Computed values

1. tetragonal HfRh3Sc2 in #123: r2SCAN meta-GGA E_f -1.02 eV atom⁻¹
2. orthorhombic In3RhY2 in #25: r2SCAN meta-GGA D_calc 7.24 g cm⁻³